Task: estimate the r2SCAN+rVV10 result for ML SnSe (structure type: SnS) (in a form with the cell's two metals shifted opposite ways, on the polar form's lattice) (remark: not checked against measurements).
Answer: energy relative to the polar form 62.70 meV per 4-atom cell

Task: estimate the r2SCAN+rVV10 result for ML GeSe (structure type: SnS) (at -2% biaxial strain, in a form with the polar displacement turned along the zigzag axis, on the polar form's lattice) (remark: not checked against measurements; the gap closes away from the polar form, so it's sensitive to the k-mesh).
Answer: energy relative to the polar form 449.90 meV per 4-atom cell

Task: estimate the r2SCAN+rVV10 result for an SnS-type monolayer of SnTe (at +4% strain along the armchair axis with the other axis held, in a form with no polar shift, on the polar form's lattice) (remark: not checked against measurements).
Answer: energy relative to the polar form 74.13 meV per 4-atom cell

Q: What does r2SCAN+rVV10 give for SnS-type monolayer SnS (at +2% strain along the armchair axis with the other axis held, in a form with no polar shift, on the polar form's lattice) (remark: not checked against measurements)?
A: The energy relative to the polar form is 179.76 meV per 4-atom cell.

Task: estimate the HSE06 on r2SCAN+rVV10 geometries result for an SnS-type monolayer of GeS (at +1% biaxial strain, in a form with no polar shift, on the polar form's lattice) (remark: not checked against measurements).
Answer: energy relative to the polar form 868.07 meV per 4-atom cell